Relaxed structures from a DFT study of Tc on Si's site in Si3N4 (P63/m)

They can include metastable forms and reference structures, such as a clean host or a free molecule. Learned potentials proposed many of the starting structures, and made any amorphous part.

A periodic cell (N96Si71Tc, charge +1, net moment 2 μB), relaxed in HSE06:
168
Lattice="0 -13.173 0 11.4082 -6.5865 0 -3.8027 6.5865 11.6245" pbc="T T T"
N 8.64 -15.358 0.722
Si 5.499 -14.696 0.724
Si 10.035 -14.324 0.719
Tc 2.585 -14.243 0.726
N 5.069 -13.001 0.725
N 1.377 -11.201 0.727
N 8.986 -11.199 0.721
Si -0.22 -10.495 0.726
Si 7.397 -10.508 0.724
N 0.003 -8.783 0.725
N 7.613 -8.794 0.728
N 4.828 -8.743 0.731
Si 1.591 -8.106 0.728
Si 9.204 -8.115 0.727
Si 6.243 -7.742 0.734
N 1.409 -6.381 0.727
N 9.026 -6.389 0.727
N 5.202 -4.673 0.732
Si 3.616 -4.029 0.729
N 3.938 -2.305 0.726
N 1.02 -2.176 0.727
N 10.394 -17.586 2.184
Si 7.848 -15.862 2.181
N 6.273 -15.119 2.19
N 10 -13.374 2.167
Si 5.16 -12.011 2.191
Si 9.818 -11.651 2.172
Si 2.203 -11.563 2.215
N 6.585 -11.029 2.166
N 3.806 -10.949 2.179
Si 4.022 -9.232 2.183
N 2.426 -8.556 2.181
N 10.042 -8.555 2.184
N 6.22 -6.802 2.191
Si 1.375 -5.44 2.184
Si 8.997 -5.443 2.182
Si 6.037 -5.085 2.193
N 0.005 -4.388 2.179
N 2.791 -4.428 2.183
N 7.618 -4.398 2.179
Si 0.209 -2.677 2.205
N 2.353 -13.297 2.336
N 8.639 -15.357 3.631
Si 5.4 -14.687 3.636
Si 10.028 -14.319 3.619
N 5.193 -12.966 3.632
N 8.981 -11.202 3.62
Si -0.228 -10.481 3.645
Si 7.392 -10.51 3.626
N -0.004 -8.771 3.629
N 4.825 -8.755 3.637
N 7.608 -8.796 3.63
Si 1.59 -8.106 3.636
Si 9.198 -8.113 3.639
Si 6.236 -7.747 3.642
N 1.407 -6.382 3.634
N 9.019 -6.388 3.637
N 5.185 -4.613 3.629
Si 3.598 -3.917 3.637
N 3.801 -2.19 3.617
N 1.37 -11.153 3.665
N 1.021 -2.184 3.655
Si 2.411 -1.162 3.72
Si 5.178 -12.017 5.09
Si 2.207 -11.639 5.109
N 3.8 -10.974 5.087
N 6.583 -11.003 5.077
Si 4.013 -9.257 5.087
N 2.428 -8.553 5.086
N -1.415 -6.785 5.064
N 6.201 -6.791 5.088
Si 1.38 -5.432 5.086
Si 8.985 -5.435 5.089
Si -1.595 -5.062 5.075
Si 6.015 -5.068 5.088
N -0.001 -4.393 5.088
N 2.785 -4.409 5.084
N 7.604 -4.393 5.081
Si 0.205 -2.68 5.107
Si 7.818 -2.68 5.077
N -1.375 -1.973 5.092
N 6.231 -1.969 5.081
N 2.384 -0.195 5.138
N -1.025 2.179 5.094
N 8.623 -15.352 6.526
N 5.209 -12.97 6.537
N 8.976 -11.193 6.521
Si -0.216 -10.495 6.545
Si 7.388 -10.495 6.53
N -0.003 -8.778 6.538
N 4.822 -8.761 6.537
N 7.603 -8.78 6.539
Si 1.591 -8.105 6.537
Si 9.195 -8.107 6.543
Si -1.386 -7.74 6.502
Si 6.224 -7.739 6.539
N 1.407 -6.38 6.537
N 9.016 -6.382 6.542
N 5.176 -4.614 6.537
Si 3.59 -3.913 6.541
N 3.799 -2.196 6.54
Si 5.392 -1.521 6.536
N 1.371 -11.194 6.558
N 1.019 -2.179 6.554
Si 2.419 -1.155 6.575
N -1.42 -6.781 7.94
Si 5.182 -12.021 7.99
N 3.802 -10.978 7.994
N 6.58 -10.996 7.983
Si 4.017 -9.263 7.987
N 2.43 -8.554 7.991
N 6.193 -6.788 7.988
Si 1.375 -5.43 7.985
Si -1.598 -5.052 7.969
Si 6.012 -5.066 7.988
N -0.003 -4.389 7.996
N 2.782 -4.417 7.994
N 7.604 -4.394 7.987
Si 0.208 -2.673 8.003
Si 7.81 -2.682 7.972
N -1.375 -1.967 7.996
N 6.229 -1.975 7.986
N 2.398 -0.203 8.015
Si -2.422 1.154 7.992
Si 2.212 1.523 8.003
N -1.02 2.179 8
Si 7.377 -10.48 9.431
N 4.836 -8.769 9.435
N 7.601 -8.771 9.445
Si 1.598 -8.1 9.437
Si -1.392 -7.748 9.357
Si 6.226 -7.732 9.439
N 1.391 -6.379 9.442
N -2.433 -4.567 9.414
N 5.179 -4.618 9.444
Si 3.591 -3.926 9.446
Si -2.214 -1.52 9.444
Si 5.395 -1.526 9.44
N -2.395 0.205 9.445
N 5.216 0.199 9.442
Si -0.206 2.671 9.448
N -2.782 4.403 9.424
N -0.002 -8.776 9.46
N 1.023 -2.17 9.451
N 3.805 -2.21 9.451
Si 2.433 -1.162 9.455
N 1.382 1.976 9.46
N -1.449 -6.711 10.742
Si 5.195 -12.03 10.896
N 3.816 -10.984 10.897
N 6.592 -10.999 10.893
Si 4.046 -9.275 10.886
N 2.471 -8.533 10.883
N 6.198 -6.788 10.894
Si 1.357 -5.425 10.884
Si 6.015 -5.065 10.894
Si -1.601 -4.976 10.863
N 0.003 -4.363 10.903
N 2.782 -4.443 10.906
N 7.611 -4.388 10.896
Si 7.814 -2.677 10.874
Si 0.219 -2.646 10.904
N -1.377 -1.969 10.901
N 6.239 -1.969 10.895
N 2.418 -0.215 10.903
Si -2.428 1.147 10.895
Si 2.234 1.502 10.895
N -1.013 2.159 10.9

A periodic cell (N96Si71Tc, charge +2, net moment 1 μB), relaxed in HSE06:
168
Lattice="0 -13.173 0 11.4082 -6.5865 0 -3.8027 6.5865 11.6245" pbc="T T T"
N 8.634 -15.355 0.721
Si 5.488 -14.669 0.723
Si 10.032 -14.328 0.718
Tc 2.468 -14.231 0.726
N 5.117 -12.975 0.724
N 1.367 -11.224 0.727
N 8.985 -11.2 0.721
Si -0.235 -10.496 0.726
Si 7.4 -10.501 0.724
N 0.001 -8.788 0.726
N 7.61 -8.789 0.727
N 4.826 -8.744 0.732
Si 1.588 -8.111 0.729
Si 9.194 -8.109 0.727
Si 6.239 -7.737 0.735
N 1.416 -6.384 0.728
N 9.022 -6.387 0.727
N 5.192 -4.639 0.731
Si 3.605 -4.009 0.729
N 0.982 -2.17 0.727
N 3.869 -2.237 0.726
N 10.389 -17.589 2.182
Si 7.841 -15.86 2.177
N 6.256 -15.127 2.181
N 10.003 -13.378 2.167
Si 5.183 -12.005 2.189
Si 9.808 -11.66 2.173
Si 2.211 -11.53 2.21
N 3.813 -10.954 2.176
N 6.591 -11.015 2.17
Si 4.025 -9.23 2.184
N 2.42 -8.575 2.181
N 10.034 -8.551 2.185
N 6.211 -6.796 2.188
Si 1.377 -5.444 2.184
Si 8.988 -5.442 2.183
Si 6.031 -5.078 2.191
N 0.002 -4.394 2.176
N 2.78 -4.409 2.181
N 7.612 -4.395 2.177
Si 0.175 -2.695 2.234
N 2.399 -13.323 2.299
N 8.632 -15.353 3.627
Si 5.408 -14.686 3.635
Si 10.028 -14.324 3.618
N 5.186 -12.966 3.627
N 8.982 -11.2 3.621
Si -0.235 -10.487 3.643
Si 7.395 -10.503 3.63
N -0.003 -8.778 3.63
N 4.823 -8.754 3.637
N 7.605 -8.789 3.63
Si 1.588 -8.109 3.638
Si 9.19 -8.105 3.645
Si 6.232 -7.741 3.642
N 1.413 -6.383 3.632
N 9.015 -6.384 3.637
N 5.183 -4.618 3.631
Si 3.602 -3.93 3.639
N 3.811 -2.201 3.608
N 1.361 -11.188 3.654
N 1.018 -2.17 3.651
Si 2.432 -1.192 3.742
Si 5.178 -12.015 5.089
Si 2.209 -11.643 5.11
N 3.798 -10.975 5.08
N 6.583 -11.003 5.077
Si 4.013 -9.256 5.088
N 2.425 -8.56 5.086
N -1.409 -6.786 5.062
N 6.201 -6.791 5.089
Si 1.381 -5.432 5.086
Si 8.982 -5.435 5.092
Si -1.594 -5.062 5.075
Si 6.016 -5.069 5.091
N 0.001 -4.389 5.083
N 2.783 -4.408 5.084
N 7.604 -4.392 5.084
Si 0.201 -2.677 5.115
Si 7.817 -2.679 5.075
N -1.377 -1.97 5.093
N 6.232 -1.967 5.08
N 2.393 -0.201 5.131
N -1.026 2.177 5.093
N 8.624 -15.348 6.524
N 5.204 -12.969 6.535
N 8.976 -11.199 6.524
Si -0.216 -10.497 6.544
Si 7.388 -10.497 6.53
N -0.003 -8.781 6.543
N 4.821 -8.761 6.537
N 7.602 -8.783 6.538
Si 1.591 -8.105 6.537
Si 9.192 -8.107 6.546
Si -1.382 -7.742 6.497
Si 6.224 -7.74 6.539
N 1.406 -6.38 6.537
N 9.015 -6.382 6.544
N 5.177 -4.614 6.538
Si 3.592 -3.916 6.542
N 3.8 -2.198 6.534
Si 5.392 -1.519 6.533
N 1.369 -11.201 6.553
N 1.019 -2.176 6.555
Si 2.422 -1.158 6.579
N -1.41 -6.786 7.946
Si 5.178 -12.02 7.988
N 3.8 -10.976 7.992
N 6.58 -10.999 7.983
Si 4.017 -9.262 7.987
N 2.429 -8.553 7.991
N 6.197 -6.789 7.99
Si 1.376 -5.429 7.985
Si -1.595 -5.056 7.968
Si 6.013 -5.068 7.989
N -0.004 -4.389 7.999
N 2.782 -4.416 7.994
N 7.606 -4.39 7.995
Si 0.207 -2.672 8.004
Si 7.807 -2.678 7.963
N -1.378 -1.974 7.997
N 6.229 -1.97 7.985
N 2.398 -0.202 8.014
Si -2.423 1.153 7.993
Si 2.213 1.522 8.001
N -1.022 2.181 8.001
Si -1.371 -7.778 9.335
Si 7.37 -10.486 9.432
N 4.83 -8.766 9.438
N 7.602 -8.779 9.446
Si 1.606 -8.099 9.436
Si 6.225 -7.736 9.438
N 1.384 -6.379 9.446
N -2.441 -4.601 9.424
N 5.18 -4.616 9.444
Si 3.594 -3.918 9.442
N 3.803 -2.203 9.448
Si -2.215 -1.523 9.444
Si 5.387 -1.518 9.433
N -2.389 0.203 9.448
N 5.21 0.203 9.441
Si -0.203 2.659 9.445
N -2.786 4.417 9.427
N 0.008 -8.786 9.469
N 1.021 -2.168 9.452
Si 2.429 -1.156 9.457
N 1.379 1.97 9.457
N -1.404 -6.736 10.779
Si 7.78 -2.695 10.843
Si 5.185 -12.028 10.895
N 3.809 -10.981 10.899
N 6.586 -11.003 10.894
Si 4.039 -9.273 10.889
N 2.453 -8.541 10.89
N 6.201 -6.792 10.894
Si 1.38 -5.419 10.884
Si 6.006 -5.074 10.894
Si -1.593 -4.943 10.868
N 0.01 -4.368 10.904
N 2.789 -4.428 10.901
N 7.607 -4.394 10.9
Si 0.222 -2.644 10.904
N -1.383 -1.988 10.902
N 6.231 -1.964 10.892
N 2.408 -0.209 10.906
Si -2.426 1.142 10.896
Si 2.228 1.509 10.897
N -1.024 2.178 10.903

A periodic cell (N96Si71Tc, charge +2, net moment 1 μB), relaxed in HSE06:
168
Lattice="0 -13.173 0 11.4082 -6.5865 0 -3.8027 6.5865 11.6245" pbc="T T T"
N 8.636 -15.355 0.721
Si 5.49 -14.67 0.723
Si 10.034 -14.329 0.718
Tc 2.469 -14.232 0.726
N 5.119 -12.976 0.724
N 1.369 -11.224 0.726
N 8.987 -11.2 0.721
Si -0.232 -10.496 0.725
Si 7.402 -10.502 0.724
N 0.004 -8.788 0.725
N 7.612 -8.79 0.727
N 4.829 -8.744 0.731
Si 1.59 -8.112 0.728
Si 9.196 -8.11 0.726
Si 6.241 -7.738 0.734
N 1.419 -6.385 0.728
N 9.024 -6.388 0.726
N 5.195 -4.639 0.731
Si 3.607 -4.009 0.729
N 0.984 -2.171 0.726
N 3.871 -2.237 0.726
N 10.391 -17.589 2.182
Si 7.843 -15.861 2.177
N 6.258 -15.128 2.181
N 10.006 -13.378 2.166
Si 5.185 -12.006 2.189
Si 9.811 -11.66 2.172
Si 2.213 -11.53 2.209
N 3.815 -10.955 2.176
N 6.594 -11.015 2.17
Si 4.027 -9.23 2.184
N 2.422 -8.575 2.181
N 10.036 -8.551 2.185
N 6.213 -6.796 2.187
Si 1.38 -5.445 2.183
Si 8.99 -5.443 2.183
Si 6.033 -5.079 2.191
N 0.004 -4.395 2.176
N 2.782 -4.409 2.18
N 7.614 -4.395 2.177
Si 0.177 -2.695 2.234
N 2.401 -13.324 2.298
N 8.634 -15.354 3.626
Si 5.41 -14.686 3.635
Si 10.03 -14.324 3.618
N 5.188 -12.967 3.626
N 8.985 -11.2 3.621
Si -0.233 -10.487 3.643
Si 7.397 -10.503 3.63
N -0.001 -8.779 3.63
N 4.826 -8.754 3.637
N 7.608 -8.79 3.63
Si 1.591 -8.11 3.637
Si 9.192 -8.106 3.645
Si 6.234 -7.742 3.641
N 1.416 -6.384 3.632
N 9.017 -6.384 3.637
N 5.185 -4.619 3.631
Si 3.604 -3.93 3.638
N 3.813 -2.201 3.607
N 1.364 -11.189 3.653
N 1.02 -2.171 3.65
Si 2.434 -1.192 3.742
Si 5.18 -12.016 5.088
Si 2.211 -11.643 5.109
N 3.8 -10.975 5.08
N 6.585 -11.004 5.076
Si 4.015 -9.257 5.088
N 2.427 -8.56 5.086
N -1.406 -6.786 5.062
N 6.203 -6.792 5.088
Si 1.383 -5.433 5.086
Si 8.984 -5.435 5.091
Si -1.592 -5.063 5.074
Si 6.018 -5.07 5.09
N 0.003 -4.39 5.083
N 2.785 -4.408 5.083
N 7.606 -4.392 5.083
Si 0.203 -2.677 5.115
Si 7.819 -2.68 5.074
N -1.374 -1.971 5.092
N 6.234 -1.967 5.079
N 2.395 -0.201 5.13
N -1.024 2.177 5.093
N 8.626 -15.348 6.523
N 5.206 -12.97 6.534
N 8.978 -11.2 6.524
Si -0.214 -10.498 6.543
Si 7.39 -10.497 6.53
N 0 -8.781 6.542
N 4.824 -8.762 6.537
N 7.605 -8.784 6.538
Si 1.593 -8.106 6.536
Si 9.194 -8.108 6.545
Si -1.38 -7.743 6.497
Si 6.227 -7.741 6.539
N 1.408 -6.381 6.537
N 9.017 -6.382 6.544
N 5.179 -4.615 6.538
Si 3.595 -3.916 6.541
N 3.802 -2.198 6.534
Si 5.394 -1.519 6.533
N 1.371 -11.201 6.553
N 1.021 -2.176 6.555
Si 2.424 -1.158 6.579
N -1.407 -6.787 7.946
Si 5.18 -12.021 7.987
N 3.803 -10.977 7.992
N 6.582 -11 7.983
Si 4.02 -9.263 7.987
N 2.431 -8.554 7.991
N 6.2 -6.79 7.989
Si 1.379 -5.429 7.984
Si -1.593 -5.056 7.967
Si 6.015 -5.068 7.988
N -0.002 -4.39 7.999
N 2.784 -4.416 7.993
N 7.608 -4.39 7.994
Si 0.209 -2.672 8.004
Si 7.809 -2.679 7.963
N -1.376 -1.975 7.997
N 6.231 -1.97 7.984
N 2.4 -0.202 8.014
Si -2.421 1.152 7.993
Si 2.215 1.521 8
N -1.019 2.181 8
Si -1.369 -7.778 9.334
Si 7.373 -10.487 9.432
N 4.832 -8.767 9.438
N 7.604 -8.779 9.446
Si 1.608 -8.1 9.436
Si 6.227 -7.737 9.437
N 1.386 -6.38 9.446
N -2.439 -4.602 9.424
N 5.183 -4.616 9.444
Si 3.597 -3.919 9.442
N 3.805 -2.204 9.447
Si -2.213 -1.524 9.444
Si 5.39 -1.519 9.433
N -2.387 0.203 9.448
N 5.213 0.202 9.44
Si -0.201 2.658 9.445
N -2.783 4.417 9.427
N 0.01 -8.786 9.469
N 1.023 -2.169 9.452
Si 2.431 -1.156 9.457
N 1.381 1.97 9.457
N -1.402 -6.737 10.778
Si 7.783 -2.696 10.843
Si 5.187 -12.029 10.895
N 3.811 -10.981 10.898
N 6.588 -11.003 10.893
Si 4.041 -9.273 10.888
N 2.455 -8.541 10.89
N 6.203 -6.793 10.894
Si 1.382 -5.419 10.884
Si 6.008 -5.075 10.893
Si -1.59 -4.944 10.868
N 0.012 -4.369 10.904
N 2.791 -4.429 10.901
N 7.61 -4.395 10.9
Si 0.224 -2.644 10.904
N -1.381 -1.989 10.901
N 6.233 -1.965 10.892
N 2.41 -0.209 10.906
Si -2.423 1.142 10.896
Si 2.23 1.509 10.896
N -1.021 2.178 10.902

A periodic cell (N96Si71Tc, charge +1, net moment 2 μB), relaxed in HSE06:
168
Lattice="0 -13.173 0 11.4082 -6.5865 0 -3.8027 6.5865 11.6245" pbc="T T T"
N 8.641 -15.357 0.721
Si 5.501 -14.696 0.723
Si 10.036 -14.324 0.718
Tc 2.587 -14.243 0.726
N 5.071 -13.001 0.724
N 1.378 -11.2 0.726
N 8.987 -11.199 0.72
Si -0.218 -10.495 0.725
Si 7.399 -10.507 0.723
N 0.004 -8.782 0.724
N 7.615 -8.794 0.727
N 4.83 -8.742 0.73
Si 1.592 -8.105 0.727
Si 9.206 -8.114 0.726
Si 6.245 -7.741 0.734
N 1.41 -6.38 0.727
N 9.027 -6.389 0.726
N 5.204 -4.672 0.731
Si 3.617 -4.028 0.729
N 3.939 -2.305 0.725
N 1.021 -2.175 0.726
N 10.396 -17.586 2.183
Si 7.85 -15.861 2.18
N 6.275 -15.119 2.189
N 10.002 -13.373 2.166
Si 5.162 -12.011 2.19
Si 2.204 -11.562 2.215
Si 9.819 -11.65 2.171
N 6.586 -11.028 2.166
N 3.807 -10.948 2.178
Si 4.024 -9.232 2.182
N 2.428 -8.555 2.18
N 10.043 -8.555 2.183
N 6.222 -6.802 2.19
Si 1.377 -5.439 2.183
Si 8.999 -5.443 2.181
Si 6.038 -5.085 2.192
N 0.007 -4.388 2.178
N 2.792 -4.428 2.182
N 7.62 -4.397 2.178
Si 0.211 -2.676 2.204
N 2.355 -13.296 2.335
N 8.64 -15.356 3.63
Si 5.401 -14.687 3.635
Si 10.029 -14.318 3.618
N 5.195 -12.966 3.631
N 8.982 -11.201 3.62
Si -0.226 -10.48 3.644
Si 7.394 -10.51 3.625
N -0.003 -8.77 3.628
N 4.827 -8.755 3.636
N 7.61 -8.795 3.629
Si 1.591 -8.106 3.636
Si 9.2 -8.112 3.638
Si 6.237 -7.746 3.641
N 1.409 -6.381 3.634
N 9.02 -6.387 3.636
N 5.186 -4.613 3.629
Si 3.599 -3.917 3.636
N 3.802 -2.19 3.616
N 1.371 -11.152 3.664
N 1.022 -2.183 3.654
Si 2.412 -1.162 3.719
Si 5.179 -12.016 5.089
Si 2.208 -11.638 5.109
N 3.802 -10.974 5.086
N 6.584 -11.002 5.076
Si 4.015 -9.257 5.086
N 2.43 -8.553 5.085
N -1.413 -6.785 5.063
N 6.203 -6.791 5.087
Si 1.382 -5.431 5.085
Si 8.986 -5.435 5.088
Si -1.594 -5.061 5.074
Si 6.016 -5.067 5.087
N 0 -4.393 5.087
N 2.786 -4.409 5.083
N 7.606 -4.393 5.08
Si 0.206 -2.68 5.106
Si 7.819 -2.679 5.076
N -1.374 -1.973 5.091
N 6.232 -1.969 5.08
N 2.386 -0.195 5.137
N -1.024 2.179 5.093
N 8.625 -15.351 6.525
N 5.21 -12.969 6.536
N 8.977 -11.192 6.521
Si -0.214 -10.494 6.544
Si 7.39 -10.494 6.529
N -0.002 -8.778 6.537
N 4.823 -8.76 6.536
N 7.604 -8.78 6.538
Si 1.592 -8.104 6.536
Si 9.196 -8.106 6.542
Si -1.384 -7.74 6.501
Si 6.225 -7.739 6.539
N 1.409 -6.38 6.536
N 9.018 -6.381 6.541
N 5.177 -4.614 6.536
Si 3.592 -3.913 6.54
N 3.801 -2.195 6.539
Si 5.394 -1.52 6.535
N 1.372 -11.194 6.557
N 1.021 -2.179 6.553
Si 2.42 -1.155 6.574
N -1.418 -6.781 7.939
Si 5.183 -12.021 7.989
N 3.804 -10.977 7.993
N 6.582 -10.995 7.982
Si 4.019 -9.262 7.986
N 2.431 -8.553 7.99
N 6.194 -6.787 7.987
Si 1.377 -5.429 7.985
Si -1.596 -5.052 7.968
Si 6.013 -5.065 7.987
N -0.002 -4.389 7.995
N 2.784 -4.417 7.993
N 7.606 -4.393 7.986
Si 0.209 -2.672 8.002
Si 7.812 -2.681 7.971
N -1.373 -1.967 7.995
N 6.23 -1.974 7.985
N 2.399 -0.202 8.014
Si -2.421 1.154 7.991
Si 2.214 1.523 8.002
N -1.018 2.18 8
Si 7.379 -10.48 9.43
N 4.838 -8.768 9.434
N 7.603 -8.77 9.444
Si 1.599 -8.1 9.436
Si -1.391 -7.748 9.356
Si 6.227 -7.731 9.438
N 1.393 -6.379 9.441
N -2.432 -4.566 9.413
N 5.18 -4.618 9.443
Si 3.592 -3.925 9.446
Si -2.212 -1.519 9.443
Si 5.396 -1.526 9.439
N -2.394 0.205 9.444
N 5.217 0.199 9.441
Si -0.204 2.671 9.447
N -2.781 4.404 9.423
N 0 -8.775 9.459
N 1.024 -2.17 9.45
N 3.807 -2.21 9.451
Si 2.434 -1.161 9.454
N 1.383 1.976 9.459
N -1.448 -6.71 10.741
Si 5.196 -12.029 10.895
N 3.817 -10.983 10.896
N 6.593 -10.999 10.892
Si 4.048 -9.274 10.886
N 2.472 -8.532 10.882
N 6.199 -6.787 10.893
Si 1.359 -5.425 10.884
Si 6.017 -5.064 10.893
Si -1.599 -4.976 10.863
N 0.004 -4.362 10.902
N 2.784 -4.442 10.905
N 7.612 -4.388 10.895
Si 7.816 -2.677 10.873
Si 0.22 -2.646 10.903
N -1.375 -1.969 10.9
N 6.24 -1.969 10.894
N 2.419 -0.215 10.902
Si -2.426 1.147 10.894
Si 2.236 1.503 10.894
N -1.011 2.159 10.899

A periodic cell (N96Si71Tc, net moment 1 μB), relaxed in HSE06:
168
Lattice="0 -13.173 0 11.4082 -6.5865 0 -3.8027 6.5865 11.6245" pbc="T T T"
Tc 10.946 -16.971 0.727
N 8.728 -15.461 0.725
Si 5.401 -14.685 0.723
Si 9.989 -14.232 0.723
N 5.207 -12.964 0.72
N 1.371 -11.218 0.727
N 8.981 -11.176 0.72
Si 7.386 -10.491 0.717
N 4.819 -8.768 0.727
N 7.602 -8.777 0.723
N 0.009 -8.575 0.724
Si 9.196 -8.104 0.725
Si 1.647 -8.046 0.728
Si 6.217 -7.745 0.727
N 9.013 -6.375 0.727
N 1.456 -6.329 0.731
N 5.151 -4.623 0.731
Si 3.581 -3.892 0.735
N 1.019 -2.158 0.726
N 3.809 -2.182 0.729
Si 2.425 -1.135 0.727
Si 7.827 -15.877 2.188
N 6.26 -15.13 2.166
N 2.399 -13.373 2.188
N 9.937 -13.344 2.194
Si 5.172 -12.015 2.171
Si 2.19 -11.645 2.172
Si 9.81 -11.615 2.181
N 3.795 -10.976 2.185
N 6.583 -11.002 2.165
Si 4.014 -9.266 2.182
N 2.439 -8.535 2.183
N 10.03 -8.549 2.184
N 6.185 -6.796 2.179
Si 8.931 -5.464 2.216
Si 1.386 -5.405 2.188
Si 5.984 -5.074 2.18
N -0.001 -4.374 2.179
N 2.778 -4.38 2.193
N 7.571 -4.404 2.179
Si 0.213 -2.656 2.181
N 10.318 -17.652 2.389
N 8.625 -15.357 3.634
Si 5.408 -14.689 3.624
Si 10.019 -14.326 3.633
N 5.214 -12.968 3.621
N 8.982 -11.177 3.633
Si 7.386 -10.502 3.615
N -0.005 -8.784 3.634
N 4.821 -8.765 3.633
N 7.594 -8.792 3.625
Si 1.59 -8.101 3.633
Si 9.185 -8.124 3.644
Si 6.222 -7.743 3.634
N 1.402 -6.375 3.628
N 5.168 -4.618 3.636
Si 3.591 -3.898 3.642
N 1.023 -2.166 3.636
N 3.815 -2.187 3.634
Si 2.43 -1.147 3.636
N 1.389 -11.193 3.657
Si -0.196 -10.51 3.722
N 8.956 -6.413 3.668
Si 5.183 -12.023 5.074
Si 2.221 -11.653 5.1
N 3.81 -10.977 5.093
N 6.587 -11.008 5.06
Si 4.014 -9.262 5.084
N 2.428 -8.554 5.084
N -1.411 -6.79 5.082
N 6.188 -6.793 5.085
Si 1.381 -5.43 5.085
Si 8.98 -5.441 5.106
Si -1.587 -5.061 5.078
Si 6.012 -5.068 5.084
N 0.004 -4.389 5.079
N 2.781 -4.407 5.088
N 7.605 -4.393 5.088
Si 0.214 -2.672 5.087
Si 7.818 -2.679 5.089
N -1.375 -1.974 5.092
N 6.235 -1.972 5.079
N 2.399 -0.204 5.093
N -1.019 2.16 5.151
N 8.626 -15.346 6.538
N 5.205 -12.977 6.521
N 8.988 -11.199 6.526
Si 7.399 -10.504 6.498
N 0.002 -8.785 6.545
N 4.822 -8.762 6.536
N 7.604 -8.786 6.529
Si 1.594 -8.108 6.54
Si 9.196 -8.11 6.545
Si -1.378 -7.741 6.536
Si 6.224 -7.742 6.536
N 1.409 -6.384 6.534
N 5.177 -4.614 6.534
Si 3.591 -3.913 6.539
N 1.018 -2.173 6.54
N 3.802 -2.198 6.54
Si 5.393 -1.525 6.53
Si 2.422 -1.155 6.543
N 1.383 -11.199 6.554
Si -0.206 -10.502 6.578
N 9.006 -6.387 6.559
N 6.588 -11.014 7.926
Si 5.18 -12.03 7.973
N 3.805 -10.98 7.996
Si 4.016 -9.266 7.986
N 2.434 -8.556 7.992
N -1.401 -6.791 7.985
N 6.19 -6.789 7.988
Si 1.381 -5.434 7.987
Si -1.581 -5.066 7.979
Si 6.013 -5.06 7.986
N 0.007 -4.39 7.98
N 2.784 -4.418 7.986
N 7.606 -4.388 7.993
Si 0.211 -2.674 7.992
Si 7.819 -2.672 7.991
N -1.376 -1.968 7.998
N 6.23 -1.976 7.983
N 2.387 -0.207 7.996
Si -2.425 1.156 8.004
Si 2.214 1.518 8.003
N -1.022 2.178 8.018
Si 7.409 -10.51 9.355
N 0.014 -8.773 9.449
N 4.823 -8.771 9.44
N 7.6 -8.783 9.44
Si 1.607 -8.101 9.447
Si -1.372 -7.734 9.443
Si 6.216 -7.738 9.438
N 1.413 -6.38 9.441
N -2.414 -4.607 9.422
N 5.177 -4.591 9.431
Si 3.581 -3.915 9.438
N 1.019 -2.179 9.444
N 3.79 -2.206 9.445
Si -2.214 -1.515 9.449
Si 5.382 -1.539 9.432
Si 2.419 -1.157 9.445
N 5.155 0.173 9.411
N -2.78 4.421 9.441
N -2.404 0.211 9.46
N 1.368 1.97 9.45
Si -0.209 2.689 9.457
N 6.516 -11.065 10.688
N 3.769 -10.991 10.903
Si 4.025 -9.291 10.887
N 2.458 -8.543 10.906
N -1.403 -6.787 10.89
N 6.133 -6.757 10.877
Si 1.37 -5.428 10.892
Si -1.613 -5.058 10.906
Si 6.006 -5.028 10.884
N -0.008 -4.39 10.889
N 2.78 -4.415 10.892
N 7.604 -4.374 10.895
Si 0.211 -2.68 10.896
Si 7.819 -2.656 10.896
N 6.227 -1.963 10.892
N -1.364 -1.949 10.898
N 2.382 -0.209 10.901
Si 5.129 1.123 10.862
Si -2.418 1.182 10.899
Si 2.183 1.512 10.905
N -1.025 2.206 10.902
